DFT results

Na3Tl (Pm-3n)
functional: r2SCAN meta-GGA
formation enthalpy: -0.08 eV per atom

B2 AuLu (#221)
functional: r2SCAN meta-GGA
formation enthalpy: -0.92 eV per atom

tetragonal AlC2La2Re4Si3 (#99)
functional: r2SCAN meta-GGA
formation enthalpy: -0.40 eV per atom

cubic F3KPt (#221)
functional: r2SCAN meta-GGA
formation enthalpy: -1.78 eV per atom

cubic LuPaRh2 (#225)
functional: r2SCAN meta-GGA
formation enthalpy: -0.73 eV per atom

Rb5TlO4 (Pmmn)
functional: r2SCAN meta-GGA
formation enthalpy: -1.17 eV per atom

Na7LiTe (P4/nmm)
functional: DFT (PBE)
formation enthalpy: -0.31 eV per atom

orthorhombic BCo2Ni2 (#72)
functional: r2SCAN meta-GGA
formation enthalpy: -0.03 eV per atom